DFT results

When CaNiCuSi (space group P-6m2) is calculated with rev-vdW-DF2, the density of states within about 0.2 eV of the Fermi level is 0.483 states/eV per atom.
We ran GGA-PBEsol on Hf3GeC (space group Cmcm, no. 63) and found that its density of states within about 0.2 eV of the Fermi level is 0.499 states/eV per atom, its shear modulus (Hill average) is 100.9 GPa, its Young's modulus (Hill average) is 252.2 GPa, its Poisson's ratio (Hill average) is 0.250, its longitudinal speed of sound in a polycrystal is 4.904 km/s and its transverse speed of sound in a polycrystal is 2.830 km/s.